Compound; Functional; Work of separation [J/m2]; Closest atomic contact across the interface [angstrom]; Interface dipole [eV]
Na2O(111) on top of WSe2(0001), lattice match 2; r²SCAN+rVV10; 0.326; 2.94; -1.15